Ru5Al8 (I4/mmm); r2SCAN meta-GGA; formation energy from the elements: -0.77 eV/atom